DFT results

r2SCAN+rVV10 gives a freestanding HfO₂ membrane with (001) faces and 6 cation layers, derived from the polar oIII polymorph (Pca2_1) (1 by 2 cell, polar axis c, positive face takes up 2 OH⁻ and negative face an equal number of H⁺ per 52 Å² cell) (remark: not checked against measurements) a mean d(M–O_2c) at the P⁺ surface of 1.98 Å, a mean Bader partial charge on oxygen atoms bridging 2 cations at the face toward which the polarization points of -1.28 e, a mean d(M–O_3c) at the P⁺ surface of 2.17 Å, a mean Bader partial charge on oxygen atoms bridging 3 cations at the face toward which the polarization points of -1.27 e, a mean d(M–O_4c) at the P⁺ surface of 2.22 Å and a mean Bader partial charge on oxygen atoms bridging 4 cations at the face toward which the polarization points of -1.37 e.

r2SCAN+rVV10 predicts that a free-standing Hf₀.₅Zr₀.₅O₂ slab (parent phase: antipolar orthorhombic Pbca, orientation: (010), cation layers: 6) (indices for lattice parameters 10.0, 5.2 and 5.1 Å, cation planes alternately Hf and Zr, ε_biaxial = +1.5%, pristine surfaces) (remark: not checked against measurements) has an average bond length of 2-fold coordinated O at the surface with the lower vacuum level of 1.97 Å, a mean Bader (AIM) charge per O atom bonded to 2 cations at the face whose vacuum level lies lower of -1.21 e, an average bond length of 3-fold coordinated O at the surface with the lower vacuum level of 2.10 Å, a mean Bader (AIM) charge per O atom bonded to 3 cations at the face whose vacuum level lies lower of -1.33 e, an average bond length of 4-fold coordinated O at the surface with the lower vacuum level of 2.28 Å and a mean Bader (AIM) charge per O atom bonded to 4 cations at the face whose vacuum level lies lower of -1.38 e.

r2SCAN+rVV10 gives a free-standing (001) film of 2 cation layers cut from α-PbO2-type (Pbcn) GeO2 (indexed on a 4.3 × 5.3 × 4.8 Å cell, bare) (remark: not checked against measurements; the film left that phase as it relaxed, and what it became depends on the search) an average bond length d_avg of surface O coordinated to 2 metal atoms of 1.76 Å and a mean net Bader charge of surface O coordinated to 2 metal atoms of -1.24 e.

r2SCAN+rVV10 gives a freestanding ZrO₂ membrane with (011) faces and 8 cation layers, derived from the polar oIII polymorph (Pca2_1) (polar direction c, strained -3% along both in-plane directions, compensating ions added per 36 Å² cell: 1 OH⁻ on the positive side, 1 H⁺ on the negative side) (remark: not checked against measurements; it may have no barrier to the lower form; only metastable) a mean d(M–O_2c) at the P⁺ surface of 1.98 Å, a mean Bader partial charge on oxygen atoms bridging 2 cations at the face toward which the polarization points of -1.26 e, a mean d(M–O_3c) at the P⁺ surface of 2.09 Å, a mean Bader partial charge on oxygen atoms bridging 3 cations at the face toward which the polarization points of -1.30 e, a mean bond distance of OH with 1 neighboring cation at the surface with positive polarization charge of 1.96 Å and a mean Bader charge on OH bonded to 1 cation at the positive polar face of -0.65 e.

r2SCAN+rVV10 gives a free-standing (101) film of 4 cation layers cut from anatase (I41/amd) TiO2 (2×1 cell, with 2 H2O taken up on each face per 39 Å² cell) (remark: not checked against measurements) an average bond length d_avg of surface O coordinated to 2 metal atoms of 1.87 Å, a mean net Bader charge of surface O coordinated to 2 metal atoms of -1.11 e, an average bond length d_avg of surface O coordinated to 3 metal atoms of 1.97 Å, a mean net Bader charge of surface O coordinated to 3 metal atoms of -1.19 e, a mean cation–H₂O bond distance for 1-fold coordinated H₂O at the surface of 2.30 Å and a net Bader charge averaged over surface H₂O units each bonded to 1 metal ion of 0.03 e.